Calculated properties

We ran PBE0-D3(BJ)//ωB97X-D3(BJ) on electron-impact dissociative attachment of SnH2(CF3) gas forming SnH(CF3) and H⁻ (remark: not checked against measurements) and found that its reaction threshold energy from thermochemistry at 0 K is 1.31 eV.

We ran PBE0-D3(BJ)//ωB97X-D3(BJ) on the gas-phase electron-impact dissociative ionization PH2Cl + e⁻ → H⁺ + PHCl + 2e⁻ (remark: not checked against measurements) and found that its reaction threshold energy from thermochemistry at 0 K is 16.76 eV.